Q: What does r²SCAN give for titanium tantalum gallium carbide (Ti₄Ta₂Ga₃C₃) in C2/c, #15?
A: The formation enthalpy is -0.80 eV/atom.